DFT results

Formula  Symmetry  System  measured  Method  Remark  Result
GeSi$_3$C$_3$Sn  P3m1, no. 156  neutral Si vacancy (next to 4 C), 32-atom cell, from the pure elements  -  DFT (r2SCAN)  doubtful  defect formation energy 4.2 eV
tantalum niobium oxide TaNbO$_5$  P2/m, no. 10  -  -  DFT (PBE)  -  energy of formation -2.7 eV/atom
sodium magnesium arsenide NaMgAs  P4/nmm, no. 129  (001) face, 14.2 Å film  -  DFT (PBEsol)  -  ionization energy 3.0 eV
Pd$_2$GeSi  Pmn2$_1$, no. 31  -  -  PET-OMat-S (machine-learned potential)  -  lowest optical phonon at the zone centre (negative if imaginary) 82.63 cm⁻¹
lithium bismuth iodide LiBiI$_4$  Imma, no. 74  -  -  DFT (PBEsol)  -  volume 37 Å³/atom
InAlPAs  Pmm2  -  -  DFT (r2SCAN)  -  volume 24 Å³/atom
In$_2$Li$_2$RbCs$_3$Cl$_{12}$  R3m, no. 160  -  -  SevenNet-0 (machine-learned potential)  -  shear modulus (Hill average) 5.22 GPa; Young's modulus (Hill average) 14.02 GPa; highest zone-centre vibration of the computed cell 283.0 cm⁻¹; energy of mixing from Cs2LiInCl6 and Rb2LiInCl6 in the R-3m structure 0.873 meV/atom; Poisson's ratio (Hill average) 0.343; longitudinal speed of sound in a polycrystal 2.587 km/s
selenium monosulfide  C2, no. 5  -  -  MACE-MPA-0+D3(BJ) (machine-learned potential)  doubtful: it relaxed to a cell whose proportions differ from the given one's by over 8%  shear modulus (Hill average) 6.43 GPa; Young's modulus (Hill average) 17.02 GPa; energy of mixing from Se and S in the P3121 structure 42.01 meV/atom; Poisson's ratio (Hill average) 0.323; longitudinal speed of sound in a polycrystal 2.696 km/s; transverse speed of sound in a polycrystal 1.379 km/s
scandium indium nitride Sc$_4$In$_3$N$_7$  P$\bar{1}$, no. 2  -  -  DFT (PBEsol)  -  lattice constant a 3.236 Å; lattice constant b 7.211 Å; lattice constant c 7.832 Å
potassium magnesium phosphide KMgP  P4/nmm, no. 129  Ba dopant on a K site, 1 in 8  -  RPBE  doubtful  net spin moment of the cell 0.019 μB; largest spin moment on one atom 0.001 μB
Mg₃SSeTe  #156  neutral missing tellurium atom (V_Te), 54-atom cell  -  HSE06@PBE  -  theoretical widest gap near the Fermi level 2.150 eV; theoretical gap between filled and empty levels 2.150 eV
gallium aluminum nitride Ga$_2$AlN$_3$  P3m1, no. 156  (11$\bar{2}$0) face, 7.9 Å film  -  DFT (PBEsol)  -  mean distance to the nearest neighbour 1.873 Å; distance between the film's outermost nuclei 6.464 Å; shortest distance between two atoms 1.796 Å
arsenolamprite (arsenic)  -  2D form, 3 layers  -  PBE+D3(BJ)  -  mean distance to the nearest neighbour 2.484 Å; height between the outermost atoms 13.25 Å; mean spacing of the layers 5.410 Å
zirconium titanium silicide ZrTiSi$_4$  Amm2, no. 38  -  -  DFT (PBE)  -  lattice constant a 3.630 Å; lattice constant b 3.625 Å; lattice constant c 14.23 Å
Sn3GeSi2  Imm2  (010) surface, 4.3 Å film, hydrogen-capped  -  revPBE  -  theoretical smallest direct gap 0.722 eV
InAlN2  R3m  (11-20) surface, 8.3 Å film  Al0.5In0.5N (alloy, wurtzite, P63mc): optical gap = 2.56 eV (film, sputtered on sapphire, degenerate n-type 10^20-10^21 cm-3, Burstein-Moss shifted)  HSE06@PBE  -  theoretical band gap 1.8 eV
scandium aluminum nitride ScAlN$_2$  Cm, no. 8  (010) face, 5.1 Å film  -  DFT (PBEsol)  -  electron affinity 2.5 eV
(100) intermetallic Rh$_2$Sn surface  Pnma, no. 62  5.5 Å film  -  DFT (PBEsol)  -  surface energy 1.5 J/m2
GeSiO4  Pmn21  (100) surface, 8.4 Å film  -  DFT (LDA)  -  ionization energy 7.2 eV
intermetallic Ag$_4$PdCuSn$_2$  Pm, no. 6  Zn dopant on a Pd site, 1 in 4  -  DFT (PBEsol)  doubtful  substitution energy 0.8 eV
(11$\bar{2}$0) NiLiO$_6$I surface  P312, no. 149  5.0 Å film  -  vdW-DF2  -  work function 7.1 eV
CdZnSe2  P3m1  (11-20) surface, 4.2 Å film  -  DFT (PBEsol)  doubtful: it includes the strain energy of another functional's geometry  surface energy 0.3 J/m2
hexagonal hafnium diboride  -  N dopant on a B site, 1 in 16  -  DFT (PBEsol)  -  lattice constant a 3.111 Å; lattice constant c 3.463 Å; mean distance from the doped site to its 3 nearest neighbours 1.826 Å; change in volume per atom -0.576 %
magnesium aluminium hydride  -  neutral Al vacancy in a sheet, 44-atom cell  -  PBE+D3(BJ)  -  theoretical widest gap near the Fermi level 1.641 eV; theoretical gap between filled and empty levels 1.641 eV